formula & space group & system & functional & formation enthalpy [eV] \\
\hline
SSe$_7$Zn$_8$ & P3m1 & neutral Va$_{\mathrm{Se}}$ defect (site 7 of 7), 48 atoms per supercell, pure elements as reference & r²SCAN & 3.93 \\